Simulation summary

Formula; Functional; E − E_start [eV]
Si with 1 Cu, 2 H and 1 extra Si added (charge state +1, configuration 598463); PBEsol; -0.47